Calculated properties

zinc-blende Si0.5Ge0.5, fluorine interstitial, an ordered alloy, charge 0, spin 1/2, about Cs symmetry by r²SCAN on HSE06 geometries (remark: this charge is never the stable one) -> sum of F atomic spin populations 0.04 electrons, sum of Ge atomic spin populations 0.55 electrons, sum of Si atomic spin populations 0.42 electrons
monoclinic indium gallium zinc oxide (#10), complex of a fluorine interstitial and a fluorine interstitial, Ga and Zn ordered in rows, charge -1, spin 1/2, about Cs symmetry by HSE06 (remark: this charge is never the stable one) -> sum of F atomic spin populations 0.00 electrons, sum of Ga atomic spin populations -0.01 electrons, sum of In atomic spin populations 0.00 electrons, sum of O atomic spin populations 1.00 electrons, sum of Zn atomic spin populations 0.01 electrons
alpha-quartz silicon(IV) oxide (#154), complex of fluorine replacing oxygen and phosphorus replacing silicon, charge -1, spin 1/2, about C1 symmetry by DD-PBE0 on HSE06 geometries (remark: this charge is never the stable one) -> sum of F atomic spin populations 0.04 electrons, sum of O atomic spin populations 0.28 electrons, sum of P atomic spin populations 0.41 electrons, sum of Si atomic spin populations 0.27 electrons
monoclinic HfO2 (P21/c), F on O's site next to interstitial H, charge +1, spin 1/2, on the O site with 3 Hf at a mean 2.08 Å, about C1 symmetry by PBEsol on HSE06 geometries (remark: this charge is never the stable one) -> sum of F atomic spin populations 0.00 electrons, sum of H atomic spin populations 0.01 electrons, sum of Hf atomic spin populations 0.62 electrons, sum of O atomic spin populations 0.36 electrons
gallium mononitride, complex of a vacancy on the gallium sublattice and a fluorine interstitial, charge +1, spin 3/2, about C3v symmetry by r²SCAN on HSE06 geometries (remark: a state with opposed spins is lower; the ground state is unsure) -> sum of F atomic spin populations 0.07 electrons, sum of Ga atomic spin populations -0.03 electrons, sum of N atomic spin populations 2.96 electrons
monoclinic zirconium(IV) oxide (#14), complex of fluorine replacing oxygen and a hydrogen interstitial, charge +1, spin 1/2, on the O site with 3 Zr at a mean 2.09 Å, about C1 symmetry by HSE06 (remark: this charge is never the stable one) -> sum of F atomic spin populations 0.01 electrons, sum of H atomic spin populations 0.01 electrons, sum of O atomic spin populations 0.31 electrons, sum of Zr atomic spin populations 0.67 electrons
hexagonal lanthanum sesquioxide (#164), fluorine replacing oxygen, charge 0, spin 1/2, on the O site with 6 La at a mean 2.73 Å, about C3v symmetry by r²SCAN on HSE06 geometries (remark: this charge is never the stable one; the defect's images may have set the spin's place) -> sum of F atomic spin populations 0.02 electrons, sum of La atomic spin populations 0.53 electrons, sum of O atomic spin populations 0.45 electrons
β-gallium sesquioxide (#12), complex of fluorine replacing oxygen and a vacancy on the gallium sublattice, charge 0, spin 1, on the Ga site with 4 O at a mean 1.84 Å and the O site with 3 Ga at a mean 1.91 Å, about C1 symmetry by r²SCAN on HSE06 geometries -> sum of F atomic spin populations 0.00 electrons, sum of Ga atomic spin populations -0.05 electrons, sum of O atomic spin populations 2.05 electrons
bixbyite In2O3 (Ia-3), F on O's site next to Mg on In's site, charge +1, spin 1/2, on the In site with 6 O at a mean 2.18 Å, about C1 symmetry by DD-PBE0 on HSE06 geometries -> sum of F atomic spin populations 0.00 electrons, sum of In atomic spin populations -0.03 electrons, sum of Mg atomic spin populations 0.00 electrons, sum of O atomic spin populations 1.03 electrons
diamond-cubic Ge (Fd-3m), vacancy of Ge next to interstitial F, at the measured lattice, charge -2, spin 1/2, about C1 symmetry by PBEsol on HSE06 geometries (remark: probably depends on the cell's size; sensitive to the k-mesh) -> sum of F atomic spin populations 0.02 electrons, sum of Ge atomic spin populations 0.98 electrons